polar Pca2₁ phase of HfO$_{2}$ with 6.25 cat.% Ti, film orientation (111), +2% biaxial strain, single quasi-random Hf$_{30}$Ti$_{2}$O$_{64}$ supercell, lowest unconstrained path located for switching 32 formula units / DFT-LDA (remark: not checked against measurements) / barrier height for polarization switching: 33.4 meV per formula unit
polar orthorhombic Hf$_{0.5}$Zr$_{0.5}$O$_{2}$ (space group 29) with cation-site Mg at 3.12% and compensating O vacancies on 1.56% of the O sublattice, (001) thin film, in-plane biaxial strain -1%, one Zr$_{16}$Hf$_{15}$MgO$_{63}$ quasirandom supercell, homogeneous ferroelectric switching with the path passing through the tetragonal polymorph / DFT (PBEsol) (remark: not checked against measurements) / barrier height for polarization switching: 47.9 meV per formula unit / ΔE between final and initial polarization states, E$_{final}$ − E$_{initial}$, with dopants kept on their original sites: 10.3 meV per formula unit / spontaneous polarization P$_{s}$ (half the switched charge along c): 53.2 μC/cm2